{"compound": "zirconium titanium carbide Zr2TiC", "space_group": "P6_3/mmc, hexagonal", "system": "-1.6% (0001) biaxial strain", "method": "PBEsol", "lattice constant a [Å]": 3.167, "lattice constant c [Å]": 15.23, "density [g/cm³]": 6.084, "mean distance to the nearest neighbour [Å]": 2.465, "shortest distance from Zr to its first shell of neighbours [Å]": 2.260, "longest distance from Zr to its first shell of neighbours [Å]": 2.260}
{"compound": "zirconium titanium nitride ZrTi6N7", "space_group": "R-3m, rhombohedral", "method": "PBE", "lattice constant a [Å]": 3.040, "lattice constant c [Å]": 52.16, "density [g/cm³]": 5.684, "mean distance to the nearest neighbour [Å]": 2.139, "shortest distance from Zr to its first shell of neighbours [Å]": 2.255, "longest distance from Zr to its first shell of neighbours [Å]": 2.255}
{"compound": "hafnium zirconium nickel silicide HfZrNi2Si4", "space_group": "Pm, monoclinic", "method": "PBEsol", "lattice constant a [Å]": 5.149, "lattice constant b [Å]": 3.844, "lattice constant c [Å]": 5.625, "density [g/cm³]": 7.450, "mean distance to the nearest neighbour [Å]": 2.440, "β of the conventional cell [°]": 90.05}
{"compound": "vanadium platinum selenide VPt3Se8", "space_group": "P-3m1, trigonal", "system": "under uniaxial strain of +1% in the [1-100] direction", "method": "PBE+D3(BJ)", "lattice constant a [Å]": 7.468, "lattice constant c [Å]": 5.008, "density [g/cm³]": 8.763, "mean distance to the nearest neighbour [Å]": 2.519, "shortest distance from Pt to its first shell of neighbours [Å]": 2.506, "longest distance from Pt to its first shell of neighbours [Å]": 2.538}
{"compound": "Ti6ZnSb", "space_group": "P-6m2", "system": "at 7.5 GPa", "method": "r²SCAN", "lattice constant a [Å]": 5.665, "lattice constant c [Å]": 4.623, "density [g/cm³]": 6.130, "mean distance to the nearest neighbour [Å]": 2.821, "mean distance from the Zn site to its 12 nearest neighbours [Å]": 2.828}
{"compound": "TiCuAl4 intermetallic", "space_group": "Amm2, orthorhombic", "method": "PBE", "lattice constant a [Å]": 3.866, "lattice constant b [Å]": 3.942, "lattice constant c [Å]": 11.98, "density [g/cm³]": 3.990, "mean distance to the nearest neighbour [Å]": 2.731, "shortest distance from Ti to its first shell of neighbours [Å]": 2.764}
{"compound": "HfZrSn2Se8", "system": "sheet", "method": "PBEsol", "lattice constant a [Å]": 7.408, "lattice constant b [Å]": 13.34, "mean distance to the nearest neighbour [Å]": 2.675, "height between the outermost atoms [Å]": 3.190}
{"compound": "TiWSn4 intermetallic", "space_group": "Fdd2, orthorhombic", "system": "+1.5% (001) biaxial strain", "method": "PBEsol", "lattice constant a [Å]": 5.626, "lattice constant b [Å]": 9.699, "lattice constant c [Å]": 18.66, "density [g/cm³]": 9.216, "mean distance to the nearest neighbour [Å]": 2.830, "shortest distance from W to its first shell of neighbours [Å]": 2.804}
{"compound": "molybdenum iron tin germanide Mo3Fe3SnGe", "space_group": "Pm, monoclinic", "method": "PBE", "lattice constant a [Å]": 5.495, "lattice constant b [Å]": 4.479, "lattice constant c [Å]": 5.531, "density [g/cm³]": 9.076, "mean distance to the nearest neighbour [Å]": 2.600, "β of the conventional cell [°]": 119.6}
{"compound": "titanium vanadium oxide Ti2V4O9", "space_group": "P-3c1, trigonal", "method": "PBE+U", "lattice constant a [Å]": 5.140, "lattice constant c [Å]": 14.23}
{"compound": "calcium lead niobium oxide CaPbNb2O6", "space_group": "Amm2, orthorhombic", "system": "under uniaxial strain of -3% in the [100] direction", "method": "PBEsol", "lattice constant a [Å]": 3.916, "lattice constant b [Å]": 8.005, "lattice constant c [Å]": 8.017, "density [g/cm³]": 6.991, "mean distance to the nearest neighbour [Å]": 2.108, "shortest distance from Ca to its first shell of neighbours [Å]": 2.529}
{"compound": "scheelite ThGeO4", "system": "-1.5% (001) biaxial strain", "method": "r²SCAN", "lattice constant a [Å]": 5.075, "lattice constant c [Å]": 11.73, "density [g/cm³]": 8.107, "mean distance to the nearest neighbour [Å]": 1.861, "shortest distance from Ge to its first shell of neighbours [Å]": 1.761, "longest distance from Ge to its first shell of neighbours [Å]": 1.761, "observed": "unstrained ThGeO4 (scheelite (α), I41/a): density 8.05 g/cm³ (X-ray density); unstrained ThGeO4 (scheelite type, I41/a): a = 5.145 Å (X-ray diffraction)"}
{"compound": "1T-HfSe2", "system": "-0.8% (0001) biaxial strain", "method": "PBE+D3(BJ)", "lattice constant a [Å]": 3.686, "lattice constant c [Å]": 6.096, "density [g/cm³]": 7.790, "mean distance to the nearest neighbour [Å]": 2.660, "shortest distance from Hf to its first shell of neighbours [Å]": 2.660, "longest distance from Hf to its first shell of neighbours [Å]": 2.660, "observed": "unstrained HfSe2 (CdI2 type, P-3m1): a = 3.744 Å; unstrained HfSe2 (P-3m1): density 7.46 g/cm³"}
{"compound": "TiZr2TaSi4", "space_group": "Pmm2", "system": "+2.4% uniaxial strain along [010]", "method": "PBE", "lattice constant a [Å]": 3.710, "lattice constant b [Å]": 7.785, "lattice constant c [Å]": 4.635, "density [g/cm³]": 6.495, "mean distance to the nearest neighbour [Å]": 2.653, "shortest distance from Si to its first shell of neighbours [Å]": 2.603}
{"compound": "AlBN2", "space_group": "P3m1, trigonal", "system": "at 10 GPa", "method": "PBE", "lattice constant a [Å]": 2.820, "lattice constant c [Å]": 9.297, "density [g/cm³]": 3.413, "mean distance to the nearest neighbour [Å]": 1.648, "shortest distance from B to its first shell of neighbours [Å]": 1.511, "longest distance from B to its first shell of neighbours [Å]": 1.708}
{"compound": "ReAl6 intermetallic", "space_group": "Cmcm, orthorhombic", "system": "under uniaxial strain of +1.6% in the [100] direction", "method": "PBE", "lattice constant a [Å]": 7.751, "lattice constant b [Å]": 6.607, "lattice constant c [Å]": 9.048, "density [g/cm³]": 4.990, "mean distance to the nearest neighbour [Å]": 2.587, "shortest distance from Re to its first shell of neighbours [Å]": 2.536, "observed": "unstrained ReAl6 (Cmcm): density 5.1 g/cm³ (X-ray)"}